Calculated properties

Q: What does rev-vdW-DF2 give for the surface reaction Ru(C2H5)* + H* = Ru* + C2H6* on the (10-15) facet of Ru (remark: this method missed its lab check)?
A: The E_act vs. separately adsorbed reactants is 1.23 eV.

Q: What does RPBE//rev-vdW-DF2 give for the reaction of adsorbed NH with adsorbed O to form adsorbed OH and adsorbed N on molybdenum (111)?
A: The E_act vs. separately adsorbed reactants is 0.45 eV.